palladium boride (Pd₂B) in Pnnm, Li at the Pd position, 1 in every 16 substituted
functional: optB88-vdW
average DOS within approximately ±0.4 eV of the Fermi level: 0.266 states/eV per atom

CrAl₅ intermetallic in C2/c, Ga at the Al position (next to 9 Al and 3 Cr), 1 in every 30 substituted
functional: DFT-PBEsol
average DOS within approximately ±0.4 eV of the Fermi level: 0.370 states/eV per atom